[DFT-r2SCAN] Sc3Co6Cd2In (C2/m) (remark: doubtful: the cell and its end members may not have kept one structure): excess enthalpy over a mechanical mixture of P4/mmm ScCo2In and P4/mmm ScCo2Cd = -0.929 meV per atom